| crystal | space group | method | direct absorption edge (α = 1 μm⁻¹) [eV] | calculated blueshift of the absorption onset from the bandgap [eV] | direct absorption edge (α = 10 μm⁻¹) [eV] | α at 589 nm (direct transitions only) [per μm] | theoretical maximum power conversion efficiency of a 0.5 μm thick solar cell from direct absorption [%] |
|---|---|---|---|---|---|---|---|
| orthorhombic PuO2(NO3) | Imm2 | r²SCAN+rVV10 shifted to the HSE06 gap | 3.41 | 0.02 | 3.60 | 0.00 | 1.5 |
| rhombohedral Na4In3AlS8 | R-3m | r²SCAN shifted to the HSE06 gap | 3.44 | 0.70 | 4.20 | 0.00 | 1.6 |
| triclinic MgSb2H4F16 | P-1 | r²SCAN+rVV10 shifted to the HSE06 gap | 7.79 | 0.25 | 8.21 | 0.00 | 0.0 |
| Li4GaAl3O8 | R-3m | r²SCAN shifted to the HSE06 gap | 7.64 | 0.17 | 7.92 | 0.00 | 0.0 |
| RbYZnSe3 | Cmcm | r²SCAN+rVV10 shifted to the HSE06 gap | 3.22 | 0.17 | 3.71 | 0.00 | 2.6 |
| orthorhombic Cs2Mn3Se4 | Ibam | r²SCAN+rVV10 shifted to the HSE06 gap | 3.45 | 0.16 | 3.89 | 0.00 | 1.5 |
| RbLiGa2Cl8 | R-3 | r²SCAN+rVV10 shifted to the HSE06 gap | 6.10 | 0.01 | 6.46 | 0.00 | 0.0 |
| monoclinic RbTlGeS3 | C2/m | r²SCAN+rVV10 shifted to the HSE06 gap | 3.05 | 0.50 | 3.29 | 0.00 | 3.4 |
| trigonal SrMgZnF6 | P-31c | r²SCAN shifted to the HSE06 gap | 8.93 | 1.06 | 9.38 | 0.00 | 0.0 |
| rhombohedral MgCoTi(PO4)3 | R3c | r²SCAN+U shifted to the HSE06 gap | 3.08 | 0.04 | 3.21 | 0.00 | 3.7 |
| triclinic C10H10Br4I2N2O2U | P-1 | r²SCAN shifted to the HSE06 gap + SOC | 3.27 | 0.08 | 4.31 | 0.00 | 2.4 |
| K2HfBr6 | P21/c | r²SCAN+rVV10 shifted to the HSE06 gap | 4.61 | 0.08 | 4.71 | 0.00 | 0.0 |